DFT results

According to rev-vdW-DF2, AlH(CH3)2(ads) → AlH(CH3)(ads) + CH3(ads) on the Al-terminated (110) surface of Al3Ti at a CH3CH(CH3)O precoverage of 3.6 nm⁻² (simulation cell of 1.4 nm² in the surface plane) (remark: this method missed its lab check on clean surfaces' barriers; the layer rearranges into a higher form than its reference, and a lower one may exist; only an estimate, as no saddle converged; the clean surface's value is doubtful) has a change in apparent activation energy relative to the clean surface, both measured from the gas phase of 0.54 eV.
According to r2SCAN+rVV10//rev-vdW-DF2, the reaction Co(tmeda)Cl2* → Co(CH3N(CH2)CH2CH2N(CH3)CH3)Cl2* + H* on Si-terminated CoSi2(111) precovered with 6.1 Co per nm² (1.49 nm² cell, tmeda: tetramethylethylenediamine) (remark: the same calculation in rev-vdW-DF2 missed its lab check on clean surfaces' barriers; the barrier may be too high, as the path starts above the reactants' lowest state; may include the slab's own magnetism; the clean surface was searched harder than the layer; the clean surface's value is doubtful; it binds differently on the clean surface) has a change in apparent activation energy relative to the clean surface, both measured from the gas phase of -0.33 eV.
According to optB88-vdW//rev-vdW-DF2, the step CH3CH(CH3)OH* → CH3C(CH3)OH* + H* on p-cymene-precovered Ru(0001) (0.6 p-cymene/nm²) (1.59 nm² cell, cymene: p-cymene) (remark: the same calculation in rev-vdW-DF2 missed its lab check on clean surfaces' barriers; the clean surface's cell may differ in width) has a change in apparent activation energy relative to the clean surface, both measured from the gas phase of 0.04 eV.
At the optB88-vdW//rev-vdW-DF2 level, AlH(CH3)2* → AlH(CH3)* + CH3* on Cp-precovered (3.7 nm⁻²) Al/Ni-terminated NiAl(110) (simulation cell of 1.64 nm² in the surface plane) (remark: the same calculation in rev-vdW-DF2 missed its lab check on clean surfaces' barriers; the barrier may be far too high, as the path may not begin at the reactant's lowest pose; the clean surface's cell may differ in width) shows a change in apparent activation energy relative to the clean surface, both measured from the gas phase of 0.64 eV.
At the optB88-vdW//rev-vdW-DF2 level, the surface reaction HCOOH_ads → HCOO_ads + H_ads on Mo(110) with 1.7 × 10¹⁴ cm⁻² of preadsorbed (CH3)3CN (simulation cell of 1.75 nm² in the surface plane) (remark: the same calculation in rev-vdW-DF2 missed its lab check on clean surfaces' barriers; the clean surface's cell may differ in width; further bonds break past the saddle) shows a change in apparent activation energy relative to the clean surface, both measured from the gas phase of -0.23 eV.
At the optB88-vdW//rev-vdW-DF2 level, MoOCl(ads) → MoO(ads) + Cl(ads) on Mo3Si(110) (Si termination, O precoverage 11.8 nm⁻²) (simulation cell of 1.35 nm² in the surface plane) (remark: the same calculation in rev-vdW-DF2 missed its lab check on clean surfaces' barriers; the layer has a lower arrangement that the search missed; the barrier may be too high, as the path starts above the reactants' lowest state; the surface itself rearranges; the layer rearranges into a higher form than its reference, and a lower one may exist) shows a change in apparent activation energy relative to the clean surface, both measured from the gas phase of 1.04 eV.
According to rev-vdW-DF2, the NbI4–I bond-breaking step NbI5* → NbI4* + I* on Si-terminated NbSi2(10-12) with 6.5 CH3 nm⁻² preadsorbed (simulation cell of 1.53 nm² in the surface plane) (remark: this method missed its lab check on clean surfaces' barriers; the barrier may be far too high, as the path may not begin at the reactant's lowest pose; the surface itself rearranges; the layer rearranges into a higher form than its reference, and a lower one may exist; may include a further rebuilding of the surface; it binds differently on the clean surface) has a change in apparent activation energy relative to the clean surface, both measured from the gas phase of 4.29 eV.
According to optB88-vdW//rev-vdW-DF2, the reaction Rh(CH2CHCHCH2)(Cp)* + O* → Rh(Cp)* + CH2CHCHCH2O* on Rh(211) precovered with 7.9 O per nm² (simulation cell of 1.78 nm² in the surface plane) (remark: the same calculation in rev-vdW-DF2 missed its lab check on clean surfaces' barriers; the layer rearranges into a higher form than its reference, and a lower one may exist; the clean surface's value is doubtful; the clean surface's cell may differ in width) has a change in apparent activation energy relative to the clean surface, both measured from the gas phase of 3.04 eV.
According to r2SCAN+rVV10//rev-vdW-DF2, the reaction SiF4* → SiF3* + F* on Si-terminated MnP-type RhSi(011) (axes b < a < c) precovered with 15.2 Si per nm² (1.58 nm² cell) (remark: the same calculation in rev-vdW-DF2 missed its lab check on clean surfaces' barriers; it binds differently on the clean surface) has a change in apparent activation energy relative to the clean surface, both measured from the gas phase of 0.18 eV.
According to RPBE//rev-vdW-DF2, the reaction MoH2Cp2* → MoH2(cyclo[CCHCHCHCH])(Cp)* + H* on Si-terminated tetragonal MoSi2(112) precovered with 6.1 Cl per nm² (1.65 nm² cell) (remark: the surface itself rearranges; the layer rearranges into a higher form than its reference, and a lower one may exist; the search may have missed a lower arrangement of the layer; may include a further rebuilding of the surface; it binds differently on the clean surface) has a change in apparent activation energy relative to the clean surface, both measured from the gas phase of 2.41 eV.
At the r2SCAN+rVV10//rev-vdW-DF2 level, the reaction Si2H6* → 2 SiH3* on Si-terminated tetragonal WSi2(112) precovered with 12.9 O per nm² (simulation cell of 1.24 nm² in the surface plane) (remark: the same calculation in rev-vdW-DF2 missed its lab check on clean surfaces' barriers; the surface itself rearranges; may include a further rebuilding of the surface; only an estimate, as no saddle converged; it binds differently on the clean surface) shows a change in apparent activation energy relative to the clean surface, both measured from the gas phase of 2.39 eV.
According to rev-vdW-DF2, the reaction Al(CH3)3* → Al(CH3)2* + CH3* on Al/Sc-terminated Al3Sc(111) precovered with 7.7 Br per nm² (simulation cell of 1.16 nm² in the surface plane) (remark: this method missed its lab check on clean surfaces' barriers; it binds differently on the clean surface) has a change in apparent activation energy relative to the clean surface, both measured from the gas phase of 2.08 eV.
At the r2SCAN+rVV10//rev-vdW-DF2 level, the dissociation of adsorbed Si3H8 into adsorbed SiH3SiH2 and SiH3 on Si-terminated NiSi2(111) with 15.6 preadsorbed Ni atoms per nm² (simulation cell of 1.15 nm² in the surface plane) (remark: the same calculation in rev-vdW-DF2 missed its lab check on clean surfaces' barriers; the barrier may be far too high, as the path may not begin at the reactant's lowest pose; the saddle is mainly another motion than the bond's breaking; it binds differently on the clean surface) shows a change in apparent activation energy relative to the clean surface, both measured from the gas phase of -3.53 eV.
At the optB88-vdW//rev-vdW-DF2 level, SiH3N(CH3)2* → N(CH3)2* + SiH3* on Cp-precovered (1.9 nm⁻²) Co/Si-terminated CoSi(100) (simulation cell of 1.56 nm² in the surface plane) (remark: the same calculation in rev-vdW-DF2 missed its lab check on clean surfaces' barriers; the clean surface's cell may differ in width) shows a change in apparent activation energy relative to the clean surface, both measured from the gas phase of 0.20 eV.
At the rev-vdW-DF2 level, the reaction HCl* → Cl* + H* on Ni-terminated δ-Ni2Si(100) (axes b < a < c) precovered with 2.9 PF3 per nm² (simulation cell of 1.05 nm² in the surface plane) (remark: this method missed its lab check on clean surfaces' barriers; the clean surface's value is doubtful) shows a change in apparent activation energy relative to the clean surface, both measured from the gas phase of 0.01 eV.
At the rev-vdW-DF2 level, the reaction HF* → F* + H* on Ru/Si-terminated CsCl-type RuSi(110) precovered with 10.3 F per nm² (simulation cell of 0.97 nm² in the surface plane) (remark: this method missed its lab check on clean surfaces' barriers; the layer has a lower arrangement that the search missed; the barrier may be too high, as the path starts above the reactants' lowest state; the surface itself rearranges; counts from the reactant's rearranged layer; the top may be too high, as its layer is in a higher form than the reactant's; the search may have missed a lower arrangement of the layer; may include a further rebuilding of the surface; the layer is metastable; a lower path, on which other bonds change too, may exist; it binds differently on the clean surface) shows a change in apparent activation energy relative to the clean surface, both measured from the gas phase of 0.86 eV.
According to r2SCAN+rVV10//rev-vdW-DF2, OH(a) → H(a) + O(a) on the (211) face of iridium precovered with oxygen at 9.1 atoms/nm² (simulation cell of 1.09 nm² in the surface plane) (remark: the same calculation in rev-vdW-DF2 missed its lab check on clean surfaces' barriers; the layer has a lower arrangement that the search missed; the layer rearranges into a higher form than its reference, and a lower one may exist; the search may have missed a lower arrangement of the layer) has a change in apparent activation energy relative to the clean surface, both measured from the gas phase of 1.17 eV.
At the r2SCAN+rVV10//rev-vdW-DF2 level, Ti(CH3)Cl3(ads) → Ti(CH2)Cl3(ads) + H(ads) on C54 TiSi2(111) (Si termination, N(CH3)2 precoverage 3.7 nm⁻²) (simulation cell of 1.36 nm² in the surface plane) (remark: the same calculation in rev-vdW-DF2 missed its lab check on clean surfaces' barriers; the barrier may be far too high, as the path may not begin at the reactant's lowest pose; it binds differently on the clean surface) shows a change in apparent activation energy relative to the clean surface, both measured from the gas phase of 0.80 eV.
According to optB88-vdW//rev-vdW-DF2, Al(CH3)3_ads → Al(CH3)2_ads + CH3_ads on CuAl2(001) (θ phase, Al termination, 6.8 preadsorbed I/nm²) (simulation cell of 1.46 nm² in the surface plane) (remark: the same calculation in rev-vdW-DF2 missed its lab check on clean surfaces' barriers; the surface itself rearranges; the layer rearranges into a higher form than its reference, and a lower one may exist; only an estimate, as no saddle converged; it binds differently on the clean surface) has a change in apparent activation energy relative to the clean surface, both measured from the gas phase of 0.90 eV.
At the r2SCAN+rVV10//rev-vdW-DF2 level, the transfer of one oxygen atom from CH2C(O)CHCCH* to the surface, leaving CH2CCHCCH*, on Al/Ir-terminated IrAl(110) at an initial coverage of 11.7 Al* per nm² (simulation cell of 1.02 nm² in the surface plane) (remark: the same calculation in rev-vdW-DF2 missed its lab check on clean surfaces' barriers) shows a change in apparent activation energy relative to the clean surface, both measured from the gas phase of -0.68 eV.
According to r2SCAN+rVV10//rev-vdW-DF2, the reaction C2* → 2 C* on Al/Co-terminated CoAl(110) precovered with 14.3 Al per nm² (simulation cell of 0.91 nm² in the surface plane) (remark: the same calculation in rev-vdW-DF2 missed its lab check on clean surfaces' barriers; the barrier may be too high, as the path starts above the reactants' lowest state; the surface itself rearranges; the slab's lower magnetic state isn't used) has a change in apparent activation energy relative to the clean surface, both measured from the gas phase of 0.46 eV.
At the r2SCAN+rVV10//rev-vdW-DF2 level, the reaction Al(C2H5)3* → Al(C2H5)2* + C2H5* on Al-terminated γ-TiAl(110) precovered with 2.9 CH3CH(CH3)O per nm² (simulation cell of 1.37 nm² in the surface plane) (remark: the same calculation in rev-vdW-DF2 missed its lab check on clean surfaces' barriers; the saddle has no imaginary mode on a rigid slab; the slab's lower magnetic state isn't used; it binds differently on the clean surface) shows a change in apparent activation energy relative to the clean surface, both measured from the gas phase of 0.23 eV.
According to rev-vdW-DF2, the reaction Ru(dmbd)(CO)3* → Ru(CH3C(CH2)C(CH2)CH2)(CO)3* + H* on Al-terminated RuAl(100) precovered with 1.9 CH3CH(CH2)CH3 per nm² (1.61 nm² cell, dmbd: 2,3-dimethylbutadiene) (remark: this method missed its lab check on clean surfaces' barriers; DFT didn't follow the whole path; it binds differently on the clean surface) has a change in apparent activation energy relative to the clean surface, both measured from the gas phase of 0.32 eV.
At the rev-vdW-DF2 level, the reaction SiH3CH3* → CH3* + SiH3* on Si-terminated TaSi2(10-12) precovered with 6.5 I per nm² (1.53 nm² cell) (remark: this method missed its lab check on clean surfaces' barriers; the barrier may be far too high, as the path may not begin at the reactant's lowest pose; the surface itself rearranges; the search may have missed a lower arrangement of the layer; only an estimate, as no saddle converged; the clean surface's value is doubtful) shows a change in apparent activation energy relative to the clean surface, both measured from the gas phase of 1.27 eV.